Calculated properties

HSE06 predicts that Sr2NiI6 [C2/m] has a hole effective mass (harmonic mean over directions) of 1.043 mₑ and a largest single-site spin moment (m_max) of 1.605 μ_B.
TM gives Cs2AcLaS4 [P2/m] (remark: doubtful) a hole effective mass (harmonic mean over directions) of 0.800 mₑ.
PBEsol+D3(BJ) gives Cu2POF5 [Imm2] (remark: doubtful) a hole effective mass (harmonic mean over directions) of 4.308 mₑ.
r2SCAN gives Ga6Si5 [R-3c] a hole effective mass (harmonic mean over directions) of 0.203 mₑ.
vdW-DF2 predicts that CdPbTe2 [R3m] has a hole effective mass (harmonic mean over directions) of 0.653 mₑ.
PBEsol+D3(BJ) predicts that ordered Ga2Si0.5Ge0.5Se [I-4] has a hole effective mass (harmonic mean over directions) of 0.132 mₑ and an energy relative to the composition-weighted average of Ga2SiSe and Ga2GeSe in their I-42d forms of 0.238 meV per atom.
rVV10 gives CaSn2Br6 [R-3m] (remark: doubtful) a hole effective mass (harmonic mean over directions) of 2.000 mₑ.
r2SCAN predicts that InScO3 [Imma] has a hole effective mass (harmonic mean over directions) of 1.127 mₑ.
r2SCAN predicts that Au2In2Te3Se [P1] (remark: doubtful) has a hole effective mass (harmonic mean over directions) of 0.788 mₑ.
PBEsol predicts that Ga2AlBN4 [P-42m] has a hole effective mass (harmonic mean over directions) of 0.614 mₑ, a G_Hill of 140.2 GPa, a Hill-averaged Young's modulus of 348.5 GPa, a second-order elastic constant C11 of 356.0 GPa and a second-order elastic constant C12 of 160.1 GPa.
N12 predicts that BaB2ZrS3O3 [P1] (remark: doubtful) has a hole effective mass (harmonic mean over directions) of 3.325 mₑ.
mBJ predicts that TaIrSi [F-43m] has a hole effective mass (harmonic mean over directions) of 0.698 mₑ.
HSE06 predicts that Gd3RbTl2S6 [C2/m] has a hole effective mass (harmonic mean over directions) of 0.475 mₑ, a G_Hill of 26.75 GPa, a Hill-averaged Young's modulus of 67.02 GPa, a maximum zone-centre vibrational frequency of the computational cell of 264.5 1/cm, a largest single-site spin moment (m_max) of 7.018 μ_B and an energy relative to the composition-weighted average of GdTlS2 and GdRbS2 in their R-3m forms of -2.157 meV per atom.
rSCAN predicts that CaAsH [P21/m] has a hole effective mass (harmonic mean over directions) of 0.279 mₑ.
r2SCAN predicts that Be2Zn2TeS3 [Pm] (remark: doubtful) has a hole effective mass (harmonic mean over directions) of 0.437 mₑ.
PBEsol gives KLiCdS2 [P3m1] a hole effective mass (harmonic mean over directions) of 0.639 mₑ, a G_Hill of 20.76 GPa, a Hill-averaged Young's modulus of 52.34 GPa, a second-order elastic constant C11 of 67.79 GPa and a second-order elastic constant C12 of 25.77 GPa.
r2SCAN gives Mg2PbSeS2 [C2/m] a hole effective mass (harmonic mean over directions) of 0.412 mₑ, a maximum zone-centre vibrational frequency of the computational cell of 332.0 1/cm and an energy relative to the composition-weighted average of Mg2PbS3 and Mg2PbSe3 in their P-3m1 forms of 6.226 meV per atom.
r2SCAN gives CaLiP [P63/mmc] a hole effective mass (harmonic mean over directions) of 0.300 mₑ.
HLE16 gives Rb2PdF2IBr [Pm] (remark: doubtful) a hole effective mass (harmonic mean over directions) of 1.915 mₑ.
r2SCAN predicts that Cs2HgIBr3 [Immm] has a hole effective mass (harmonic mean over directions) of 0.471 mₑ.
LDA predicts that ordered PbS0.8Se0.2 [R3m] has a hole effective mass (harmonic mean over directions) of 0.546 mₑ.
optB86b-vdW predicts that CaMg2Al2Se6 [P1] has a hole effective mass (harmonic mean over directions) of 1.492 mₑ.
r2SCAN predicts that InGa6P7 [Imm2] has a hole effective mass (harmonic mean over directions) of 0.277 mₑ, a G_Hill of 53.31 GPa, a Hill-averaged Young's modulus of 132.0 GPa, a VRH Poisson's ratio of 0.238 and a Vickers hardness HV from an empirical formula of 8.049 GPa.
r2SCAN gives Sn3S2I2 [C2/m] a hole effective mass (harmonic mean over directions) of 0.219 mₑ and a maximum zone-centre vibrational frequency of the computational cell of 252.2 1/cm.
MVS gives Na4BaAs2 [R-3m] a hole effective mass (harmonic mean over directions) of 0.781 mₑ.
SCAN gives KAlSe2 [R-3m] a hole effective mass (harmonic mean over directions) of 0.562 mₑ.
mTASK gives ScAl2N3 [Imm2] a hole effective mass (harmonic mean over directions) of 2.110 mₑ.
mBEEF predicts that LaYCu2O4 [P-3m1] (remark: doubtful) has a hole effective mass (harmonic mean over directions) of 4.578 mₑ.
WC gives YAlPAs [P3m1] a hole effective mass (harmonic mean over directions) of 1.526 mₑ.
PBEsol gives ordered Cs0.75K0.25HO [P1] (remark: doubtful) a hole effective mass (harmonic mean over directions) of 2.220 mₑ.
HSE06 predicts that ordered Cs1.5K0.5LiP [Pm] (remark: doubtful) has a hole effective mass (harmonic mean over directions) of 1.999 mₑ.
vdW-DF gives ordered BaHf0.5Zr0.5SiO5 [P-1] (remark: doubtful) a hole effective mass (harmonic mean over directions) of 2.342 mₑ.